{"formula": "Mg2GeSiN4", "sg": "I-4", "xc": "TASK", "electron effective mass [m0]": 0.45}